{"compound": "AgNiIn2", "space_group": "P-6m2", "method": "SOGGA", "N(E) within ~0.4 eV of E_F [states/eV per atom]": 0.492}
{"compound": "trigonal Cu₂NiCoNbTi", "space_group": "P3m1", "system": "1 + 1 superlattice", "method": "BEEF-vdW", "N(E) within ~0.4 eV of E_F [states/eV per atom]": 0.899}
{"compound": "FeB-type TiSi", "space_group": "Pnma", "method": "SCAN", "N(E) within ~0.4 eV of E_F [states/eV per atom]": 0.371}
{"compound": "tetragonal Co₂WMoTi₂Nb₂", "space_group": "P4mm", "system": "1 + 1 superlattice", "method": "LDA", "N(E) within ~0.4 eV of E_F [states/eV per atom]": 0.922}
{"compound": "tetragonal GaAlIn₂Zr₂Ta₂", "space_group": "P4mm", "system": "1 + 1 superlattice", "method": "r2SCAN", "N(E) within ~0.4 eV of E_F [states/eV per atom]": 0.449}
{"compound": "tetragonal Al₂Y₃Mg", "space_group": "P4/mmm", "method": "HISS", "N(E) within ~0.4 eV of E_F [states/eV per atom]": 0.398}
{"compound": "Au2InSn", "space_group": "P-6m2", "system": "1 + 1 superlattice", "method": "AM05", "N(E) within ~0.4 eV of E_F [states/eV per atom]": 0.328}
{"compound": "tetragonal YCaSeS", "space_group": "P4mm", "system": "4 + 4 superlattice", "method": "PBEsol", "N(E) within ~0.4 eV of E_F [states/eV per atom]": 0.293}
{"compound": "orthorhombic RuScHf", "space_group": "Pmmm", "system": "1 + 1 superlattice", "method": "vdW-DF-cx", "N(E) within ~0.4 eV of E_F [states/eV per atom]": 0.820}
{"compound": "Ga2B2N3Sb", "space_group": "R3m", "method": "r2SCAN+rVV10", "N(E) within ~0.4 eV of E_F [states/eV per atom]": 0.095}
{"compound": "monoclinic Zn₆CuGaTi₄", "space_group": "P2/m", "system": "1 + 1 superlattice", "method": "HSE06", "N(E) within ~0.4 eV of E_F [states/eV per atom]": 0.338, "spin polarization P close to the Fermi level [%]": 6.74, "largest on-site spin moment [μB]": 1.275}
{"compound": "orthorhombic TiZrS₂", "space_group": "Pmmn", "system": "2 + 2 superlattice", "method": "GFN1-xTB (tight binding)", "remark": "doubtful: it relaxed to a cell whose proportions differ from the given one's by over 8%", "N(E) within ~0.4 eV of E_F [states/eV per atom]": 2.552}
{"compound": "tetragonal NiAu₄", "space_group": "I4/mmm", "method": "r2SCAN", "remark": "doubtful: the average over energy may be far from the value at the Fermi level itself, and can even change the other way", "N(E) within ~0.4 eV of E_F [states/eV per atom]": 0.659}
{"compound": "Zr2Ta2FeCo", "space_group": "P4212", "system": "1 + 1 superlattice", "method": "PBEsol", "N(E) within ~0.4 eV of E_F [states/eV per atom]": 1.175}
{"compound": "orthorhombic RuNiSrSiGe", "space_group": "Imm2", "system": "3 + 3 superlattice", "method": "PBEsol", "N(E) within ~0.4 eV of E_F [states/eV per atom]": 0.453}
{"compound": "hexagonal CuNiSrGe", "space_group": "P6₃mc", "method": "r2SCAN", "N(E) within ~0.4 eV of E_F [states/eV per atom]": 0.457}
{"compound": "orthorhombic W₃Nb", "space_group": "Immm", "method": "MS0", "N(E) within ~0.4 eV of E_F [states/eV per atom]": 0.404}
{"compound": "orthorhombic Ni₃PtFeMn", "space_group": "Pmmm", "system": "1 + 1 superlattice", "method": "LDA", "N(E) within ~0.4 eV of E_F [states/eV per atom]": 1.446, "spin polarization P close to the Fermi level [%]": -11.06, "largest on-site spin moment [μB]": 2.877}
{"compound": "tetragonal SnZnHf₄", "space_group": "P4/mmm", "system": "1 + 1 superlattice", "method": "HSEsol", "N(E) within ~0.4 eV of E_F [states/eV per atom]": 0.440}
{"compound": "Ir2In3", "space_group": "P-3m1", "method": "optB88-vdW", "N(E) within ~0.4 eV of E_F [states/eV per atom]": 0.572}
{"compound": "monoclinic AlNiCoSi₂", "space_group": "P2/c", "system": "2 + 2 superlattice", "method": "PBEsol", "N(E) within ~0.4 eV of E_F [states/eV per atom]": 0.228}
{"compound": "monoclinic Au₂V", "space_group": "C2/m", "method": "LAK", "N(E) within ~0.4 eV of E_F [states/eV per atom]": 0.747}
{"compound": "monoclinic Ir₄SiGe", "space_group": "P2₁/c", "system": "2 + 2 superlattice", "method": "PBEsol", "N(E) within ~0.4 eV of E_F [states/eV per atom]": 0.516}
{"compound": "NiAs-type SnIr", "space_group": "P6₃/mmc", "method": "HSE06", "N(E) within ~0.4 eV of E_F [states/eV per atom]": 0.307}